Calculated properties

WC gives SrVSbO$_{6}$ (Cm) (remark: doubtful: it includes the strain energy of another functional's geometry) a formation energy referenced to the C2/m phases of SrV$_{2}$O$_{6}$ and SrSb$_{2}$O$_{6}$ of 27.95 meV/atom.